First-principles data

the gas-phase oxidative addition RhCl3 + GeH4 → RhH(GeH3)Cl3 by ωB97X-D3(BJ) (remark: a ground state's spin is unsure) => Rh partial charge in the first reactant (Hirshfeld scheme) 0.47 e